Q: What does r2SCAN+rVV10 give for RhPS in Pca21?
A: The energy given off on taking up O2 is 4.93 eV per molecule and the mass that the first step takes up as O2 is 20.1 %.

Q: What does r²SCAN give for ScMn<sub>3</sub>FePt<sub>5</sub> in #109 (remark: the magnetic order is undecided)?
A: The largest atomic moment is 3.98 μB, the magnetisation is 0.00 T, the size of the spin polarisation at Fermi level is 0.0 % and the lead of parallel spins over the best other order is -72 meV per magnetic atom.